First-principles data

YGaO3 [Pm-3m] / PBEsol / volume 10.9 Å³/atom